Calculated properties

MnFeCr2O8 [Pmma] / r2SCAN+U (remark: the magnetic order is undecided) / magnetic moment 0.0 μB/atom